DFT results

formula  symmetry  functional  lowest zone-center optical phonon frequency (negative if imaginary) [cm⁻¹]
Cd3 Se1 Te2  P3̄m1  DFT-PBEsol  19.83